Simulation summary

MgMnGe2O6 [R3], start: HSE06 by G₀W₀@HSE06 => band gap by G0W0 from HSE06 5.16 eV, least direct gap within one spin by G0W0 from HSE06 5.16 eV, splitting of the conduction edge between the spins by G0W0 from HSE06 0.00 eV, splitting of the valence edge between the spins by G0W0 from HSE06 0.00 eV
MnAl3Sb3Se [R3m], start: HSE06 by G₀W₀@HSE06 => band gap by G0W0 from HSE06 2.07 eV, least direct gap within one spin by G0W0 from HSE06 2.12 eV, splitting of the conduction edge between the spins by G0W0 from HSE06 0.00 eV, splitting of the valence edge between the spins by G0W0 from HSE06 0.00 eV
Mn2FeO3 [I-4m2], start: HSE06 by G₀W₀@HSE06 => band gap by G0W0 from HSE06 1.17 eV, least direct gap within one spin by G0W0 from HSE06 1.22 eV, splitting of the conduction edge between the spins by G0W0 from HSE06 0.00 eV, splitting of the valence edge between the spins by G0W0 from HSE06 0.00 eV